According to HSE06, with the vacuum from r2SCAN, the WBa2O2N2 (001) surface (space group P2_1/c, monoclinic) has an electron affinity by HSE06 of -0.20 eV and an ionisation energy by HSE06 at the most stable face of 3.85 eV.

According to HSE06, as a correction to r2SCAN, the (001) surface of K2Ra2BaO4 (space group C2/m) has an electron affinity by HSE06 of 0.39 eV and an ionisation energy by HSE06 at the most stable face of 2.73 eV.

According to HSE06, as a correction to r2SCAN, the RaBa3SrO9 (001) surface (space group P4/nmm, tetragonal) has an electron affinity by HSE06 of 1.33 eV.

At the HSE06, as a correction to r2SCAN level, the Al3ScN4 (100) surface (space group Amm2, orthorhombic) (remark: from the mean of two faces 2.0 eV apart) shows an electron affinity by HSE06 of 1.66 eV and an ionisation energy by HSE06 at the most stable face of 5.81 eV.

At the HSE06, as a correction to r2SCAN level, the tetragonal Ti3Bi4O12 (101) surface (remark: a learned potential puts a cut that couldn't be used 0.13 J/m² lower; the crystal distorts in a learned potential) shows an electron affinity by HSE06 of 3.18 eV and an ionisation energy by HSE06 at the most stable face of 5.95 eV.

At the HSE06, as a correction to r2SCAN level, the Sr3VO8As (10-11) surface (space group R3, rhombohedral) (remark: a learned potential puts a cut that couldn't be used 0.07 J/m² lower) shows an electron affinity by HSE06 of 0.41 eV and an ionisation energy by HSE06 of 6.02 eV.

At the HSE06, as a correction to r2SCAN level, the Al4GdNd3O12 (121) surface (space group Pm, monoclinic) (remark: 4f levels left out) shows an electron affinity by HSE06 of 2.20 eV and an ionisation energy by HSE06 of 7.79 eV.

At the HSE06, as a correction to r2SCAN level, the AlYO3 (11-20) surface (space group P6_3cm, hexagonal) shows an electron affinity by HSE06 of 1.15 eV and an ionisation energy by HSE06 of 6.84 eV.

According to HSE06, as a correction to r2SCAN+rVV10, the (010) surface of TlErZnS3 (space group Cmcm) (remark: 4f levels left out) has an electron affinity by HSE06 of 1.86 eV.

At the HSE06, as a correction to r2SCAN level, the ZnSr2S3 (001) surface (space group Pnma, orthorhombic) (remark: from the mean of two faces 1.2 eV apart; about 0.6 eV less on a face of like energy) shows an electron affinity by HSE06 of 2.21 eV and an ionisation energy by HSE06 at the most stable face of 5.59 eV.

At the HSE06, as a correction to r2SCAN level, the Sr3ONF (010) surface (space group Imm2, orthorhombic) shows an electron affinity by HSE06 of 0.10 eV and an ionisation energy by HSE06 at the most stable face of 2.60 eV.

At the HSE06, as a correction to r2SCAN level, the (10-1) surface of BiNb3O9 (space group P21/m) (remark: about 0.7 eV more on a face of like energy; the crystal distorts in a learned potential) shows an electron affinity by HSE06 of 3.66 eV and an ionisation energy by HSE06 at the most stable face of 7.08 eV.

At the HSE06, as a correction to r2SCAN level, the ScBi2YO8 (22-1) surface (space group C2/c, monoclinic) shows an electron affinity by HSE06 of 5.99 eV.

According to HSE06, as a correction to r2SCAN, the Sn2RaO5 (001) surface (space group C2/c, monoclinic) has an electron affinity by HSE06 of 0.54 eV and an ionisation energy by HSE06 at the most stable face of 4.58 eV.

According to HSE06, as a correction to r2SCAN, the orthorhombic perovskite LuNdO3 (100) surface (remark: about 0.4 eV more on a face of like energy; 4f levels left out) has an electron affinity by HSE06 of 0.42 eV and an ionisation energy by HSE06 of 6.57 eV.

At the HSE06, as a correction to r2SCAN level, the LiRbO (001) surface (space group I4_1/acd, tetragonal) shows an electron affinity by HSE06 of -1.55 eV and an ionisation energy by HSE06 at the most stable face of 2.18 eV.

At the HSE06, as a correction to r2SCAN level, the (001) surface of Cs2Rb6K6Si4Te3F24 (space group I-4m2) (remark: about 0.5 eV less on a face of like energy) shows an electron affinity by HSE06 of 0.74 eV and an ionisation energy by HSE06 at the most stable face of 3.81 eV.